First-principles data

Calculations on ordered MnSi₀.₅Ge₀.₅ in P2₁, No. 4 with LDA (remark: doubtful: it includes the strain energy of another functional's geometry) yield a formation energy of -0.3 eV per atom.